Calculated properties

Compound & Case & Theory & DOS within ~0.4 eV of E$_F$ [states/eV per atom] \\
\hline
TaNi2Te3 & Pd substituting for Ni (9-fold site) in a sheet, 1 in 12 & DFT (PBEsol) & 0.561 \\